According to r²SCAN, Rh3In4 intermetallic in Cmmm, #65 has a volume of 18.4 Å³ per atom.